First-principles data

1. dimerized Si0.5Ge0.5(100)-(2×1) with all dimer atoms singly capped by hydrogen, etch step (*Ge)2(*SiH)Ge• + CF4(g) → (*Ge)2(*SiH)GeF + CF3(g) (the dangling bond taking F from CF4), periodic slab with a lateral area of 1.22 nm²: HSE06-D3(BJ)//r2SCAN+rVV10 with a ωB97M-V cluster correction (remark: r2SCAN+rVV10 missed its lab check on barriers; one random arrangement of the alloy; semilocal DFT tends to lower or remove radicals' barriers) activation barrier (from the adsorbed state) 1.96 eV, transition-state energy (relative to the separated reactants) 1.82 eV, reverse barrier (from the adsorbed products) 1.18 eV, overall barrier (largest rise from any state to a later one, desorption included) 1.96 eV
2. surface reaction Nb(CH3)3Cl2(ad) → Nb(CH3)2Cl2(ad) + CH3(ad) on Si-terminated NbSi2(10-12) after deposition of 13.7 Si atoms/nm², simulation cell of 1.53 nm² in the surface plane: harmonic transition-state theory on r2SCAN+rVV10//rev-vdW-DF2 (remark: the same calculation in rev-vdW-DF2 missed its lab check on clean surfaces' barriers; the layer has a lower arrangement that the search missed; the barrier may be too high, as the path starts above the reactants' lowest state; may be too fast, as any rise to the separated fragments isn't counted) log10 of the reaction probability per collision from the gas (300 °C) -6.0
3. CH3NCH2* → CH3NCH* + H* on θ-CuAl2(101) (Al/Cu-terminated): r2SCAN+rVV10//rev-vdW-DF2 (remark: the same calculation in rev-vdW-DF2 missed its lab check) activation barrier from the adsorbed reactant 1.05 eV, energy of the transition state relative to the gas-phase reactant -0.73 eV
4. sphalerite (zinc sulfide), Cu interstitial defect (Cu(i)), atoms exchanged with reservoirs of the pure elements: rev-vdW-DF2 with HSE06 band edges (remark: a lower state may be missing; not checked against measurements) formation energy with Fermi level in mid gap 1.58 eV, most stable charge with Fermi level in mid gap 1 e
5. H–I bond scission of HI* to H* + I* over the Co/Si termination of CoSi2(110): optB88-vdW//rev-vdW-DF2 (remark: the same calculation in rev-vdW-DF2 missed its lab check) activation barrier from the adsorbed reactant 0.13 eV, energy of the transition state relative to the gas-phase reactant -0.43 eV
6. one Mn atom on free-standing monolayer h-BN with a single B vacancy, at 2% biaxial tension: HSE06+rVV10 on r2SCAN+rVV10 geometries (remark: the same calculation in r2SCAN+rVV10 missed its lab check) energy relative to an adatom on the pristine sheet (at its deepest site) -7.62 eV, energy relative to an adatom on the pristine sheet (at the transition state for passing through) -7.21 eV
7. H-precovered AlN(000-1), reaction GaCl(g) → GaCl* (adsorption of a growth species), θ_H = 0.75 ML, cell area 1.00 nm²: ωB97M-V//r2SCAN+rVV10 (remark: not checked against measurements) adsorption energy (negative if bound) -1.41 eV
8. bare W(110) substrate, ordered monolayer of the thiol C6H6S (R-SH → RS* + ½ H2, R = phenyl), Γ = 4.04 molecules nm⁻², 2/cell: rev-vdW-DF2 (remark: a ring has leant over, and binds through its carbons) mean number of bonds to the surface 5.5 per molecule, mean bond length from the molecule's C to the surface's W 2.42 Å
9. near-interface Ga vacancy, SiO2 on the polar faces of Al0.25Ga0.75N, depth 5.8 Å into Al0.25Ga0.75N from interface 1 (metal-face Al0.25Ga0.75N(0001)/SiO2 interface), bonded to 4 N: HSE06 hybrid DFT (remark: one site in one model; shallow levels aren't counted; the defect moves or rebonds away from this site; a broken-symmetry spin state) stable charge with the Fermi level at the VBM of Al0.25Ga0.75N 4 e, stable charge with the Fermi level at the CBM of Al0.25Ga0.75N -3 e
10. o-Hf0.5Zr0.5O2(100) on a-SiO2, O atom (bonded to 1 Si at 1.62 Å and 1 Hf at 2.11 Å with an angle of 100°; 4.8 Å from the defect's centre; 0.8 Å into the amorphous SiO2 from the interface) at an O vacancy with 2 La in place of Hf and Zr beside it (charge -2; 0.8 Å into the orthorhombic Hf0.5Zr0.5O2 from the interface) in a stack: HSE06 ΔSCF (remark: atoms' shifts narrowly missed their lab check; one small model of the interface; the alloy is an ordered stand-in) core-level O 1s binding-energy shift (relative to the same atom without the defect) -0.03 eV
11. amorphous In-Ga-Zn oxide (In:Ga:Zn = 2:3:1), In atom (bonded to 4 O and 1 H; to 6 O without the defect; 2.26 Å from the defect) at an O vacancy holding two H (charge +2; as one H on metal and a hydroxyl; the missing O was bonded to 2 In and 2 Ga; nearest metals Ga at 1.9 Å, Ga at 2.4 Å, In at 2.5 Å, In at 3.0 Å and In at 3.4 Å): HSE06 on r2SCAN geometries (remark: such values missed their lab check, which had only other elements; a learned potential made the glass) quadrupole coupling C_Q of ¹¹⁵In -140 MHz
12. diniobium nitride (P-31m), vacancy-assisted Ga migration, on the Nb sublattice, in a pair with one Nb vacancy: PBEsol on r2SCAN geometries (remark: not checked against measurements) solute-vacancy binding energy (positive if they attract) 0.37 eV